Relaxed structures from a DFT study of Pd on Zn's site in ZnO (P63mc)

They can include metastable forms, forms that only their symmetry keeps from distorting, and reference structures, such as a clean host or a free molecule. Many lattices were held, and may come from another functional. Learned potentials proposed many of the starting structures, and made any amorphous part.

A supercell with the defect (70 O, 1 Pd and 69 Zn atoms, charge +2), relaxed in HSE06:
140
Lattice="0 11.2078 -5.2115 8.0885 -8.4059 -5.2115 -8.0885 -8.4059 -5.2115" pbc="T T T"
O 0 -9.35 -13.655
O -0.003 -3.761 -13.644
Zn -0.02 -7.472 -13.098
Zn 1.617 -4.737 -13.122
Zn -1.638 -4.656 -12.993
Zn -3.205 -1.879 -13.036
Zn 0.017 -1.883 -13.005
Zn 3.219 -1.883 -13.006
O 0.019 -13.125 -11.053
O 1.618 -10.297 -11.056
O 0.014 -7.47 -11.123
O 3.224 -7.47 -11.122
O 1.618 -4.716 -11.143
O -3.222 -1.857 -11.056
O -1.547 0.925 -11.066
O 4.788 0.927 -11.066
O -1.601 -10.284 -11.049
O -3.245 -7.466 -11.029
O -1.622 -4.667 -11.031
O 0.018 -1.885 -11.026
O 3.22 -1.885 -11.027
O 1.619 0.911 -11.045
O -4.616 1.006 -10.95
Pd -6.463 1.69 -10.766
Zn 0.027 -3.769 -10.45
Zn 3.208 -3.768 -10.45
Zn -0.09 -14.944 -10.378
Zn 1.617 -12.152 -10.411
Zn -1.599 -12.15 -10.429
Zn 0.017 -9.329 -10.447
Zn 1.618 -6.555 -10.437
Zn -1.596 -6.545 -10.445
Zn -3.229 -3.731 -10.411
Zn -4.803 -0.96 -10.386
Zn -1.594 -0.933 -10.426
Zn 1.619 -0.939 -10.384
Zn 4.831 -0.931 -10.426
Zn 0.041 1.886 -10.425
Zn 3.198 1.886 -10.425
Zn -3.023 1.955 -10.342
Zn 6.263 1.961 -10.343
O -6.466 1.778 -8.737
O -3.192 -9.335 -8.456
O 0.024 -9.329 -8.469
O 3.215 -9.329 -8.468
O -1.604 -6.542 -8.465
O 1.617 -6.534 -8.469
O 4.838 -6.54 -8.466
O 0.007 -3.755 -8.464
O 3.227 -3.754 -8.465
O -6.472 -3.744 -8.453
O -1.594 -12.154 -8.448
O 1.618 -12.155 -8.44
O -4.872 -6.581 -8.415
O -3.244 -3.749 -8.436
O 6.479 -3.746 -8.438
O -4.851 -0.948 -8.44
O -1.63 -0.93 -8.444
O 1.618 -0.928 -8.359
O 4.867 -0.929 -8.444
O -3.197 1.886 -8.4
O -0.002 1.89 -8.441
O 3.238 1.89 -8.442
O 6.435 1.887 -8.4
O -4.852 4.644 -8.435
O -1.615 4.676 -8.45
O 1.617 4.695 -8.43
O 4.848 4.675 -8.449
Zn -0.043 -1.905 -7.869
Zn 3.279 -1.904 -7.868
Zn -4.829 0.931 -7.884
Zn -4.68 -10.335 -7.793
Zn -1.56 -10.282 -7.834
Zn 1.619 -10.283 -7.821
Zn 4.8 -10.282 -7.833
Zn -3.203 -7.468 -7.825
Zn 0.012 -7.471 -7.824
Zn 3.223 -7.47 -7.825
Zn -4.86 -4.678 -7.822
Zn -1.615 -4.68 -7.833
Zn 1.618 -4.682 -7.813
Zn 4.85 -4.678 -7.834
Zn -6.471 -1.88 -7.811
Zn -3.235 -1.883 -7.807
Zn 6.474 -1.881 -7.809
Zn -1.591 0.927 -7.789
Zn 4.828 0.928 -7.789
Zn 1.618 0.992 -7.846
Zn -3.217 3.751 -7.784
Zn 0 3.755 -7.807
Zn 3.233 3.755 -7.806
Zn -1.647 6.529 -7.825
Zn 1.618 6.557 -7.817
O 0.012 -7.461 -5.844
O 3.219 -7.46 -5.845
O -3.2 -7.45 -5.846
O 6.425 -7.444 -5.847
O -4.875 -4.722 -5.841
O -1.624 -4.651 -5.849
O 1.616 -4.653 -5.831
O 4.857 -4.648 -5.85
O -3.251 -1.88 -5.836
O -0.02 -1.869 -5.836
O 3.256 -1.868 -5.836
O -1.609 0.939 -5.818
O 1.617 0.961 -5.817
O -3.231 3.741 -5.822
O 0.006 3.76 -5.826
O 3.227 3.76 -5.824
O -1.628 6.554 -5.845
O 1.617 6.633 -5.83
O -6.484 -7.583 -5.714
Zn 1.618 -0.931 -5.679
O -0.227 9.43 -5.739
Zn -4.776 -6.543 -5.17
Zn -1.58 -6.504 -5.215
Zn 1.615 -6.523 -5.201
Zn 4.808 -6.501 -5.214
Zn -3.257 -3.746 -5.217
Zn -0.008 -3.744 -5.213
Zn 3.24 -3.744 -5.214
Zn -4.869 -0.923 -5.234
Zn -1.652 -0.928 -5.222
Zn 4.888 -0.927 -5.223
Zn -3.256 1.863 -5.234
Zn -0.015 1.898 -5.197
Zn 3.249 1.897 -5.195
Zn -1.625 4.679 -5.201
Zn 1.616 4.715 -5.217
Zn -0.047 7.456 -5.179
O -3.259 -3.747 -3.236
O -0.014 -3.73 -3.224
O 3.251 -3.734 -3.225
O -1.656 -0.928 -3.244
O 0.016 1.826 -3.206
Zn -0.165 -1.924 -2.581
Zn -1.653 0.939 -2.614
Zn 1.616 0.946 -2.593
Zn 0.005 3.729 -2.611
O 1.624 -1.055 -2.35
